RPBE predicts that Te replacing Sb (site 1 of 2) in As1 Ga3 Sb2 in P3m1, trigonal (1 of 8 replaced) has a mean density of states in a window of roughly ±0.4 eV centred on E_F of 0.122 states/eV per atom. PBE gives a (010)-oriented surface of Al1 In1 N4 Sc1 Y1 in Cm, monoclinic (8.8 Å thick) a mean distance to the closest neighbouring atom of 1.996 angstrom, a distance between the top and bottom atomic planes of the slab of 7.360 angstrom and a separation of the closest pair of atoms of 1.838 angstrom. HSE06@PBE predicts that a (110)-oriented surface of H2 Sr1 in Fm-3m, cubic (10.4 Å thick) has a calculated min. direct gap of 2.414 eV. PBE+D3(BJ) predicts that Bi1 Nb1 Te4 in Pmn21, orthorhombic has a mean density of states in a window of roughly ±0.4 eV centred on E_F of 0.475 states/eV per atom. SevenNet-l3i5+D3(BJ) (machine-learned potential) gives a neutral vacancy on the Cd sublattice (site 4 of 4) in Cd6 S1 Se5 in R3, rhombohedral (24-site supercell, all Δμ = 0 relative to the elemental phases) a ΔE_f of 2.91 eV. LDA gives vanadium replacing W (next to 6 Se) in Mo2 Se3 Te5 W2 in P3m1, trigonal (V doping level: 16.7%) a calculated HOMO-LUMO gap of 0.000 eV. revPBE gives the (11-20) surface of CuPt-ordered In2PAs in R3m (10.6 Å film) a calculated E_g of 0.99 eV. PBE predicts that MnP-type IrSi has a mean density of states in a window of roughly ±0.4 eV centred on E_F of 0.391 states/eV per atom. HSE06@PBE gives a freestanding sheet of Al1 Au1 Se2 in Pmn21, orthorhombic (1L nanosheet) (remark: doubtful) an electron affinity χ of 4.20 eV. PBEsol gives a freestanding sheet of Mo1 S1 Se2 Te3 W2 (remark: doubtful) an electron affinity χ of 3.42 eV. PBEsol gives a (001)-oriented surface of CrB-type CaSi in Cmcm, orthorhombic (5.8 Å thick) a work function of 3.51 eV. PBE gives the (100) surface of tetragonal LaOCl in P4/nmm (12.4 Å film) a surface energy of 0.60 J/m^2. PW91 predicts that the (100) surface of Co2GeSi in P21 (18.1 Å film) (remark: doubtful: it includes the strain energy of another functional's geometry) has a surface energy of 1.47 J/m^2. PBE gives a neutral interstitial O atom in Fe in I4/mmm, tetragonal (32 atoms per supercell) a mean density of states in a window of roughly ±0.4 eV centred on E_F of 1.279 states/eV per atom, an electron spin polarization in an energy window around E_F of 3.22 %, a net μ_spin per cell of 3.961 μB and a highest spin moment of any atom of 1.753 μB. PBEsol predicts that a (111)-oriented surface of fcc Pd (8.9 Å thick) has a mean distance to the closest neighbouring atom of 2.739 angstrom, a distance between the top and bottom atomic planes of the slab of 6.726 angstrom and a separation of the closest pair of atoms of 2.734 angstrom. PBEsol gives a neutral vacancy on the Zr sublattice in N3 Ti2 Zr1 in P-3m1, trigonal (24 atoms per supercell) a mean radial displacement of the defect's first coordination shell (positive outward) of 0.042 angstrom and a maximum host-atom displacement of 0.086 angstrom. HSE06@PBE gives a (001)-oriented surface of orthorhombic BaI2 (16.3 Å thick) an ionization potential of 6.57 eV. PBEsol gives the (001) surface of rock-salt SnAs in Fm-3m (11.4 Å film) (remark: doubtful) a mean density of states in a window of roughly ±0.2 eV centred on E_F of 0.475 states/eV per atom. PBE0@PBE predicts that a (100)-oriented surface of Al2 S1 Se1 in Pmn21, orthorhombic (9.4 Å thick) has an ionization potential of 5.98 eV. PBE predicts that a (11-20)-oriented surface of Al1 In2 Sb3 in P3m1, trigonal (9.1 Å thick) has a calculated min. direct gap of 1.144 eV. PET-OMat-S (machine-learned potential) gives monoclinic GaAlO3 in C2/m a mean atomic volume of 10.4 Å³/atom. PBEsol gives a (001)-oriented surface of B1 Ti1 in Pnma, orthorhombic (4.5 Å thick) a mean distance to the closest neighbouring atom of 1.959 angstrom, a distance between the top and bottom atomic planes of the slab of 3.309 angstrom and a separation of the closest pair of atoms of 1.748 angstrom. HSE06@PBE predicts that a (010)-oriented surface of K1 Sb2 in C2/m, monoclinic (8.4 Å thick) has a calculated E_g of 0.69 eV. PBE gives La2 O1 S2 in Pnma, orthorhombic a unit-cell edge length a of 16.08 angstrom, a lattice parameter b of 4.080 angstrom, a lattice constant c of 7.132 angstrom, a density of 5.081 g/cc, a mean distance to the closest neighbouring atom of 2.580 angstrom and a separation of the closest pair of atoms of 2.367 angstrom.